Simulation summary

| Formula | Functional | Energy from the start [eV] |
|---|---|---|
| Si: silicon with 1 C, 1 F and 1 H added, and 3 Si removed, in charge state −1, structure 0cfb68 | PBEsol | -2.69 |